1. ordered W$_{0.5}$Mo$_{0.5}$S$_2$ (P-6m2): PBE+D3(BJ) crystallographic density D$_x$ 6.513 g/cm^3, mean nearest-neighbour distance 2.403 Å, unit-cell edge length a 3.151 Å, unit-cell edge length c 12.10 Å, average distance from S to its 3 nearest neighbors 2.403 Å
2. NbOS, 2D form, double layer, interlayer rotation 180°, O at the Nb top site: optB86b-vdW (remark: doubtful) electron work function 6.13 eV
3. ordered Hf$_{0.5}$Ti$_{0.5}$H$_2$ (P4/nmm), 2/2 SL: DFT (PBEsol) computed bandgap energy 0.00 eV
4. BiSbSeTe$_2$, 2D form, parallel-stacked bilayer, Te on top of Sb: PBE+D3 (remark: doubtful) E$_{vac}$ − E$_{CBM}$ 4.37 eV
5. MoWTe2Se2 (P3m1), 1 + 1 superlattice: DFT-LDA atomic volume 21.7 Å^3/atom
6. ordered Hf$_{0.5}$Ti$_{0.5}$O$_2$ (Cmmm), 1/1 SL: DFT (PBE) atomic volume 11.6 Å^3/atom
7. ZrNbC2 (P4/mmm): DFT (PBE) atomic volume 12.1 Å^3/atom
8. ordered Sr$_{0.5}$Ca$_{0.5}$FeO$_2$ (P4/mmm), 1/1 SL: PET-OMat-S (machine-learned potential) atomic volume 13.6 Å^3/atom